First-principles data

When Si₃GeS₆Se₂ in P1 is calculated with optB88-vdW, the ΔEf is -0.6 eV/atom. Measurements on NiSb2 (Pnnm) find a formation enthalpy of -74.1 kJ/mol (ε). When NiSb₂ (nickel diantimonide) in Pnnm is calculated with WC (remark: doubtful: it includes the strain energy of another functional's geometry), the ΔEf is -0.2 eV/atom. We ran DFT-r2SCAN on CdMn₂ZrO₆ in R3 and found that its ΔEf is -2.4 eV/atom. When GeHf₃C₃Sn in Amm2 is calculated with SCAN (remark: doubtful: it includes the strain energy of another functional's geometry), the ΔEf is 0.2 eV/atom. When C₂ZnN₂S₂ in P2₁/c is calculated with rVV10, the ΔEf is 0.0 eV/atom. When NaIn2GaI4 in P2/m is calculated with OFR2, the ΔEf is -0.8 eV/atom. We ran DFT-r2SCAN on RbPbSbBr₂Cl₄ in C2 and found that its ΔEf is -1.3 eV/atom. We ran DFT-HSE06 on BaMgPO₄F in C2/c and found that its ΔEf is -3.1 eV/atom.